* C2 Si1 Ti1 (space group R3m), +2% biaxial (0001) strain at constant perpendicular cell length: DFT-PBEsol (remark: doubtful) ΔE vs. the undeformed cell 11.82 meV/atom
* Se1 Te1 Zn2 (space group P-4m2): vdW-DF-cx cell volume per atom 26.2 A^3/atom